Relaxed structures from a DFT study of N on Si's site at the perfect screw dislocation in SiC (F-43m)

They can include metastable forms and reference structures, such as a clean host or a free molecule. Learned potentials proposed many of the starting structures, and made any amorphous part.

The defect in the dipole's cell (C288NSi287, charge +2, net moment 1 μB), relaxed in r2SCAN:
576
Lattice="16.3671 -15.1168 1.5399 15.8743 15.1168 -1.5401 0 0 12.3218" pbc="T T T"
Si 23.155 7.878 -0.758
C 10.634 7.197 -0.579
C 21.36 7.28 -0.603
Si 10.639 5.307 -0.522
Si 12.418 7.833 -0.471
Si 19.549 10.428 -0.468
C 14.235 4.709 -0.382
C 19.583 4.762 -0.446
Si 16.006 5.361 -0.379
C 15.998 7.246 -0.415
Si 17.776 7.896 -0.447
C 12.411 9.722 -0.446
C 17.768 9.781 -0.405
Si 14.189 10.368 -0.373
Si 14.263 2.824 -0.268
C 14.165 12.255 -0.262
Si 15.932 12.911 -0.229
Si 12.625 0.28 -0.029
Si 17.888 0.341 -0.01
Si 31.323 0.306 0.01
C 15.867 14.796 -0.035
C 10.931 -0.391 0.054
Si 25.954 0.275 0.093
Si 4.42 0.365 0.067
C 21.599 -0.365 0.185
C 19.768 -2.833 0.338
Si 10.882 -2.279 0.299
C 4.371 2.245 0.298
Si 27.69 2.792 0.325
Si 21.54 -2.251 0.44
C 25.89 2.143 0.429
C 9.132 -2.989 0.523
Si 6.146 2.861 0.505
Si 9.098 -4.814 0.598
N 23.042 -0.063 0.641
C 6.141 4.748 0.585
C 23.395 -5.351 0.671
Si 24.067 5.35 0.675
C 24.065 7.232 0.727
C 7.286 -5.36 0.834
Si 7.935 5.331 0.817
C 7.939 7.223 0.772
Si 25.181 -4.751 0.892
Si 22.269 2.886 0.937
C 22.265 4.765 0.89
Si 9.733 7.822 0.92
C 25.169 -2.807 0.961
Si 20.46 7.914 0.975
C 20.459 9.8 1.027
Si 5.423 -2.136 1.141
C 8.275 -0.462 1.123
C 9.807 2.143 1.077
C 11.55 4.685 1.064
Si 13.328 5.328 1.131
Si 18.679 5.391 1.102
C 13.318 7.216 1.088
C 18.678 7.273 1.076
Si 15.096 7.863 1.125
Si 11.518 10.339 1.084
C 3.649 -2.799 1.196
Si 26.969 -2.245 1.212
C 20.503 2.228 1.202
Si 11.575 2.796 1.18
C 16.909 4.738 1.171
C 15.085 9.749 1.16
Si 16.862 10.4 1.162
C 15.169 2.195 1.313
Si 16.927 2.854 1.285
C 16.833 12.285 1.277
C 26.914 -0.367 1.525
Si 1.746 0.337 1.544
Si 9.952 0.266 1.467
Si 15.235 0.31 1.526
Si 20.495 0.353 1.527
C 5.317 -0.259 1.575
C 13.486 -0.349 1.568
C 18.779 -0.309 1.571
Si 28.685 0.288 1.565
C 15.398 -12.925 1.744
Si 17.17 -12.271 1.769
C 17.086 -2.839 1.784
Si 13.524 -2.236 1.755
Si 18.847 -2.197 1.81
C 28.604 2.169 1.808
Si 3.472 2.869 1.84
C 17.149 -10.385 1.877
Si 13.577 -9.792 1.913
Si 18.926 -9.743 1.942
Si 15.345 -7.26 1.921
C 15.335 -5.373 1.887
Si 17.108 -4.729 1.891
C 11.761 -2.887 1.856
C 11.79 -10.437 1.975
C 13.565 -7.905 1.953
C 18.921 -7.855 1.971
C 20.702 -5.334 2.027
Si 11.767 -4.77 1.958
Si 8.184 -2.248 2.01
Si 9.987 -7.281 2.115
Si 20.703 -7.226 2.071
C 9.987 -5.405 2.118
C 22.507 -2.83 2.078
Si 6.998 0.441 2.107
C 7.053 2.304 2.099
Si 24.99 2.819 2.081
C 24.978 4.699 2.149
Si 22.495 -4.733 2.164
Si 23.157 7.884 2.32
Si 6.377 -4.692 2.438
C 23.184 2.276 2.434
C 8.857 4.693 2.43
C 26.101 -5.407 2.451
C 6.386 -2.794 2.536
Si 23.077 0.447 2.503
Si 8.859 2.8 2.497
Si 21.361 5.396 2.471
C 10.634 7.202 2.506
C 21.364 7.274 2.475
Si 24.31 -2.286 2.556
C 19.584 4.76 2.63
Si 10.643 5.311 2.56
Si 12.417 7.834 2.612
Si 17.773 7.893 2.634
C 12.41 9.721 2.638
Si 19.546 10.422 2.613
C 27.877 -2.891 2.732
Si 19.589 2.884 2.738
C 14.23 4.705 2.699
Si 16.003 5.358 2.701
C 15.995 7.243 2.666
C 17.764 9.778 2.676
Si 14.188 10.368 2.711
Si 2.727 -2.175 2.802
Si 29.646 -2.236 2.84
C 12.484 2.161 2.786
C 17.836 2.223 2.846
Si 14.254 2.817 2.814
C 14.165 12.255 2.824
Si 15.933 12.912 2.856
C 29.607 -0.35 3.045
C 10.739 -0.375 3.139
C 2.627 -0.294 3.052
C 16.146 -0.323 3.1
C 21.462 -0.26 3.099
Si 12.54 0.28 3.054
Si 17.884 0.341 3.068
Si 26.104 0.275 3.144
Si 31.356 0.309 3.083
Si 4.364 0.356 3.139
C 15.875 14.798 3.056
C 18.07 -12.894 3.287
Si 14.506 -12.296 3.32
C 14.426 -2.865 3.312
Si 16.185 -2.212 3.288
C 14.477 -10.41 3.429
Si 16.255 -9.763 3.427
Si 14.44 -4.752 3.419
C 19.775 -2.809 3.409
Si 10.838 -2.25 3.379
C 24.415 -0.471 3.378
C 4.369 2.246 3.378
Si 27.71 2.806 3.409
C 19.824 -10.364 3.489
C 16.244 -7.876 3.462
Si 12.671 -7.282 3.51
Si 18.022 -7.235 3.494
C 12.667 -5.399 3.484
C 18.015 -5.343 3.456
Si 19.793 -4.71 3.522
Si 21.546 -2.174 3.481
C 25.929 2.15 3.504
Si 10.897 -9.799 3.56
Si 21.605 -9.738 3.631
C 10.889 -7.923 3.61
C 21.605 -7.855 3.642
C 9.049 -2.818 3.599
Si 6.135 2.916 3.596
Si 9.067 -4.739 3.675
C 6.136 4.777 3.673
Si 23.397 -7.266 3.802
C 23.404 -5.379 3.755
Si 24.066 5.354 3.753
C 24.064 7.233 3.804
C 7.28 -5.345 3.915
Si 7.939 5.334 3.901
C 7.941 7.222 3.856
Si 25.216 -4.837 3.976
C 25.25 -3.001 4.034
Si 22.256 2.898 4.021
C 22.269 4.759 3.972
Si 9.736 7.815 4.019
C 11.544 4.677 4.149
Si 20.457 7.907 4.053
C 20.452 9.789 4.107
Si 5.422 -2.158 4.22
C 9.788 2.116 4.181
C 16.907 4.736 4.25
Si 13.325 5.324 4.214
Si 18.677 5.387 4.18
C 13.315 7.213 4.172
C 18.676 7.268 4.154
Si 15.094 7.862 4.207
C 15.083 9.749 4.244
Si 11.517 10.331 4.176
Si 16.861 10.4 4.244
C 3.646 -2.81 4.277
Si 27.006 -2.289 4.287
C 20.496 2.261 4.289
Si 11.566 2.782 4.27
C 15.168 2.193 4.389
Si 16.925 2.853 4.363
C 16.832 12.287 4.361
C 13.483 -0.353 4.616
C 27.045 -0.396 4.556
C 5.256 -0.293 4.634
Si 1.754 0.339 4.638
Si 15.229 0.308 4.59
Si 28.751 0.278 4.633
Si 6.979 0.414 4.625
Si 20.53 0.399 4.554
C 18.806 -0.292 4.657
Si 9.907 0.241 4.726
C 15.41 -12.922 4.823
Si 17.178 -12.269 4.849
Si 13.518 -2.239 4.824
C 11.755 -2.893 4.913
C 17.095 -2.832 4.865
Si 18.86 -2.186 4.889
C 28.62 2.162 4.885
Si 3.473 2.871 4.924
C 17.152 -10.383 4.957
Si 13.582 -9.785 4.995
Si 18.929 -9.742 5.022
C 13.568 -7.9 5.036
Si 15.347 -7.256 5.002
C 15.339 -5.368 4.969
Si 11.764 -4.775 5.026
Si 17.112 -4.724 4.971
C 11.799 -10.429 5.059
C 18.921 -7.855 5.05
Si 20.703 -7.23 5.148
C 20.698 -5.338 5.102
C 22.485 -2.835 5.122
C 24.381 -0.493 5.062
Si 24.992 2.815 5.141
Si 9.985 -7.282 5.176
C 9.984 -5.406 5.167
Si 22.484 -4.737 5.225
C 7.042 2.236 5.157
C 24.971 4.696 5.226
Si 8.177 -2.3 5.267
Si 24.295 -2.332 5.444
Si 23.154 7.876 5.401
Si 6.367 -4.707 5.526
C 23.166 2.256 5.527
C 8.848 4.687 5.511
Si 21.356 5.399 5.549
C 26.105 -5.426 5.559
C 6.368 -2.822 5.638
C 8.269 -0.471 5.61
Si 8.839 2.793 5.577
Si 10.639 5.305 5.646
C 10.634 7.194 5.595
C 21.361 7.272 5.553
C 19.579 4.764 5.712
C 15.998 7.245 5.747
Si 12.416 7.831 5.698
Si 17.775 7.894 5.713
C 12.407 9.719 5.728
Si 19.548 10.428 5.692
C 27.877 -2.902 5.829
Si 23.047 0.464 5.777
Si 19.578 2.89 5.825
C 14.235 4.709 5.78
Si 16.006 5.359 5.782
C 17.767 9.78 5.757
Si 14.184 10.366 5.796
Si 2.728 -2.169 5.885
Si 29.642 -2.241 5.93
C 12.504 2.165 5.869
C 17.829 2.224 5.927
Si 14.264 2.823 5.895
C 14.156 12.253 5.914
Si 15.924 12.91 5.942
Si 26.047 0.247 6.039
C 29.61 -0.355 6.141
C 2.653 -0.287 6.144
Si 12.627 0.28 6.135
Si 17.876 0.342 6.146
C 15.859 14.794 6.145
C 10.932 -0.391 6.218
C 16.129 -0.321 6.176
C 21.459 -0.282 6.228
Si 31.352 0.307 6.175
Si 4.418 0.366 6.231
C 18.073 -12.892 6.37
Si 14.515 -12.294 6.4
C 14.417 -2.86 6.391
Si 16.181 -2.209 6.365
C 14.481 -10.41 6.509
Si 16.257 -9.762 6.507
C 16.245 -7.875 6.542
C 18.016 -5.343 6.536
Si 14.436 -4.748 6.499
C 19.782 -2.81 6.487
Si 10.882 -2.279 6.461
C 4.371 2.246 6.46
Si 27.696 2.786 6.476
C 19.826 -10.361 6.571
Si 10.893 -9.795 6.639
Si 12.667 -7.277 6.591
Si 18.023 -7.234 6.574
C 12.66 -5.392 6.565
Si 19.794 -4.71 6.599
Si 21.561 -2.195 6.564
C 25.896 2.117 6.558
Si 21.604 -9.73 6.721
C 10.881 -7.91 6.69
C 21.604 -7.847 6.725
C 9.132 -2.989 6.685
Si 6.146 2.862 6.667
C 6.141 4.75 6.746
C 23.395 -5.359 6.828
Si 9.097 -4.815 6.759
Si 24.064 5.353 6.835
Si 23.398 -7.255 6.88
C 7.937 7.226 6.934
C 24.064 7.233 6.887
C 7.285 -5.362 6.995
Si 25.189 -4.771 7.04
C 22.261 4.772 7.05
Si 7.935 5.333 6.979
C 25.18 -2.872 7.072
Si 22.229 2.919 7.119
Si 9.727 7.834 7.091
Si 20.459 7.917 7.13
C 9.807 2.144 7.24
C 11.551 4.686 7.229
C 18.678 7.273 7.236
C 20.459 9.802 7.184
Si 5.421 -2.136 7.303
C 8.275 -0.462 7.285
Si 11.577 2.796 7.343
C 16.91 4.737 7.333
Si 13.329 5.328 7.295
Si 18.678 5.391 7.264
C 13.318 7.215 7.254
Si 15.096 7.862 7.288
C 15.085 9.748 7.325
Si 11.502 10.349 7.253
Si 16.861 10.398 7.325
C 3.647 -2.799 7.358
Si 26.963 -2.259 7.353
C 20.483 2.255 7.37
C 16.83 12.283 7.442
C 15.173 2.194 7.477
Si 16.93 2.853 7.45
C 26.915 -0.379 7.588
Si 9.952 0.266 7.629
C 5.316 -0.258 7.738
C 13.492 -0.349 7.733
C 18.781 -0.296 7.73
Si 1.74 0.336 7.716
Si 15.244 0.31 7.694
Si 28.678 0.278 7.69
Si 20.492 0.387 7.664
C 15.41 -12.923 7.906
Si 17.177 -12.268 7.931
C 17.092 -2.835 7.941
Si 13.527 -2.236 7.918
C 17.152 -10.382 8.038
C 15.337 -5.371 8.047
Si 17.11 -4.726 8.05
C 11.762 -2.887 8.017
Si 18.854 -2.188 7.963
C 28.601 2.161 7.96
Si 3.471 2.869 8.003
C 11.79 -10.441 8.133
Si 13.577 -9.792 8.072
Si 18.928 -9.741 8.102
C 13.565 -7.906 8.113
C 18.921 -7.853 8.131
Si 15.345 -7.259 8.081
Si 11.767 -4.77 8.119
Si 20.702 -7.224 8.229
C 20.697 -5.332 8.183
C 22.481 -2.821 8.208
Si 8.184 -2.248 8.171
Si 24.983 2.807 8.222
Si 9.986 -7.281 8.275
C 9.987 -5.405 8.279
Si 22.482 -4.725 8.306
Si 6.998 0.442 8.269
C 7.053 2.306 8.26
C 24.972 4.693 8.302
Si 23.158 7.889 8.48
C 26.084 -5.388 8.627
Si 6.378 -4.691 8.598
Si 24.273 -2.272 8.573
C 23.151 2.298 8.602
C 8.857 4.697 8.591
Si 21.352 5.421 8.626
C 21.362 7.291 8.631
C 6.387 -2.793 8.697
Si 8.859 2.802 8.658
Si 10.641 5.317 8.723
C 10.631 7.212 8.67
C 24.405 -0.471 8.813
C 19.584 4.766 8.795
C 15.998 7.242 8.827
Si 12.416 7.839 8.774
Si 17.775 7.893 8.795
C 12.404 9.728 8.801
C 17.767 9.777 8.836
Si 19.547 10.422 8.773
C 27.838 -2.879 8.909
Si 23.019 0.509 8.904
C 12.486 2.161 8.948
Si 19.59 2.889 8.915
C 14.232 4.704 8.861
Si 16.005 5.357 8.864
Si 14.183 10.37 8.872
Si 2.724 -2.176 8.965
Si 29.612 -2.237 9.011
C 17.843 2.226 9.016
Si 14.257 2.817 8.977
C 14.152 12.257 8.986
Si 15.923 12.91 9.018
C 29.533 -0.352 9.225
C 2.624 -0.295 9.219
Si 12.543 0.281 9.217
Si 17.918 0.345 9.248
Si 26.021 0.271 9.2
C 15.852 14.795 9.219
C 10.741 -0.374 9.301
C 16.169 -0.32 9.272
C 21.425 -0.271 9.264
Si 31.313 0.304 9.258
Si 4.362 0.356 9.302
C 18.069 -12.894 9.452
Si 14.502 -12.299 9.477
C 14.432 -2.863 9.473
Si 10.84 -2.249 9.541
Si 16.195 -2.209 9.45
C 4.368 2.247 9.541
C 14.475 -10.413 9.588
Si 16.253 -9.765 9.587
C 16.242 -7.877 9.622
C 12.669 -5.399 9.645
C 18.013 -5.344 9.617
Si 14.442 -4.75 9.58
C 19.771 -2.811 9.566
Si 21.538 -2.177 9.631
C 25.909 2.141 9.643
Si 27.692 2.797 9.557
C 19.824 -10.363 9.651
Si 10.894 -9.804 9.718
Si 12.671 -7.283 9.671
Si 18.021 -7.236 9.654
Si 19.789 -4.71 9.679
Si 21.604 -9.736 9.791
C 10.888 -7.925 9.77
C 21.603 -7.852 9.802
Si 9.068 -4.737 9.836
C 9.05 -2.817 9.76
Si 6.134 2.918 9.757
C 6.136 4.779 9.834
C 23.39 -5.365 9.909
Si 24.069 5.361 9.914
Si 23.394 -7.257 9.959
C 7.939 7.233 10.015
C 24.068 7.24 9.963
C 7.282 -5.341 10.075
Si 25.18 -4.776 10.135
C 22.259 4.814 10.124
Si 7.939 5.341 10.06
C 25.164 -2.892 10.184
Si 22.239 2.962 10.185
Si 9.728 7.838 10.175
Si 20.457 7.912 10.216
C 9.788 2.117 10.341
C 11.545 4.677 10.307
Si 18.679 5.39 10.346
C 13.317 7.214 10.329
C 18.677 7.27 10.318
C 20.453 9.792 10.269
Si 11.509 10.349 10.333
C 3.648 -2.81 10.436
Si 5.423 -2.158 10.38
Si 11.566 2.782 10.429
C 16.909 4.737 10.413
Si 13.326 5.324 10.373
Si 15.096 7.862 10.366
C 15.086 9.749 10.401
Si 16.864 10.4 10.402
Si 26.933 -2.26 10.459
C 20.515 2.26 10.462
Si 16.929 2.854 10.529
C 16.835 12.286 10.516
C 15.171 2.194 10.552
C 13.488 -0.352 10.777
C 26.825 -0.378 10.766
C 5.258 -0.293 10.794
Si 1.741 0.336 10.8
Si 15.237 0.308 10.753
Si 28.629 0.277 10.815
Si 6.98 0.414 10.785
Si 20.639 0.395 10.794
C 18.871 -0.286 10.861
Si 9.907 0.242 10.886
C 15.394 -12.927 10.986
Si 17.168 -12.274 11.011
C 17.103 -2.829 11.028
Si 13.522 -2.238 10.984
C 28.586 2.16 11.048
C 17.147 -10.387 11.118
C 15.34 -5.368 11.131
Si 17.114 -4.723 11.133
C 11.758 -2.892 11.073
Si 18.873 -2.184 11.057
Si 3.47 2.869 11.085
C 11.794 -10.434 11.215
Si 13.577 -9.789 11.153
Si 18.925 -9.746 11.183
C 13.567 -7.903 11.196
C 18.918 -7.858 11.211
Si 15.346 -7.258 11.163
Si 11.767 -4.773 11.187
Si 9.988 -7.279 11.337
Si 20.699 -7.233 11.308
C 9.986 -5.404 11.327
C 20.69 -5.343 11.264
C 22.445 -2.84 11.284
C 7.042 2.237 11.317
Si 24.999 2.812 11.3
Si 22.473 -4.741 11.384
Si 8.178 -2.299 11.428
C 24.984 4.71 11.385
Si 24.199 -2.277 11.624
C 26.087 -5.382 11.713
Si 6.368 -4.706 11.687
C 23.196 2.475 11.65
Si 8.839 2.794 11.736
C 8.848 4.689 11.669
Si 21.357 5.409 11.718
C 6.369 -2.821 11.799
C 8.269 -0.47 11.77
C 27.85 -2.88 11.987
Si 2.731 -2.17 12.042
C 12.503 2.165 12.028
Si 19.591 2.884 11.991
Si 29.624 -2.236 12.088
C 17.835 2.225 12.091
C 24.137 -0.486 12.328
C 29.554 -0.351 12.301
C 2.655 -0.288 12.299
C 16.136 -0.319 12.338
C 18.066 -12.895 12.531
Si 16.183 -2.208 12.527
Si 14.494 -12.303 12.561
C 14.419 -2.859 12.552
C 14.472 -10.416 12.669
C 19.824 -10.362 12.732
Si 16.251 -9.768 12.667
C 16.241 -7.88 12.703
Si 18.019 -7.24 12.735
C 12.661 -5.391 12.725
C 18.011 -5.351 12.699
Si 14.437 -4.747 12.66
Si 10.9 -9.79 12.799
Si 12.67 -7.276 12.752
Si 19.787 -4.726 12.765
Si 21.604 -9.73 12.882
C 10.885 -7.905 12.851
C 21.605 -7.845 12.887
Si 23.398 -7.252 13.043
